Simulation summary

DFT (r2SCAN) gives the (100) surface of Mg2CdZn2Se5 (space group I-4m2) (4.1 Å film) a calculated direct band gap of 2.724 eV.
PET-OMAD-S (machine-learned potential) predicts that monoclinic SrRh2As2(001) surface (space group P2_1/c) (12.6 Å film) has a surface energy of 0.90 J/m^2.
DFT (PBEsol) predicts that tetragonal TiTa2Sb (space group P4_2/mmc) has a density of electronic states g(E) within roughly 0.4 eV on either side of the Fermi level of 1.003 states/eV per atom.
SOGGA gives cubic MnAgCuAl (space group F-43m) a calculated VBM–CBM gap of 0.00 eV.
DFT (r2SCAN) gives tetragonal SrRuPF (space group P4/nmm) a formation enthalpy of -2.27 eV/atom.
DFT (r2SCAN) gives neutral antisite gold on the zinc sublattice (Au_Zn) in rhombohedral Au4AgZn2Al (space group R-3m) (32-atom cell, from the pure elements) a ΔE_f of 0.40 eV.
DFT (PBEsol) predicts that a (100)-oriented film of ordered Hf0.5Zr0.5TaSi (about 8 Å thick, with V for the outermost Ta) has a mean nearest-neighbour (NN) spacing of 2.665 Å, a vertical height h between the lowest and highest atoms of 5.807 Å and a nearest-neighbour separation between a substitutional atom and the host film of 2.600 Å.
WC predicts that monoclinic NaLiTiCrSe4 (space group P2/m) has a density of electronic states g(E) within roughly 0.4 eV on either side of the Fermi level of 0.393 states/eV per atom, a degree of spin polarisation around E_F of 88.21 % and a highest spin moment of any atom of 3.311 μB.